DFT results

formula & symmetry & functional & remark & net magnetic moment μ [μB per atom] \\
\hline
Li3NiCoMnO6 & C2 & AM05 & in its own antiferromagnetic order & 0.00 \\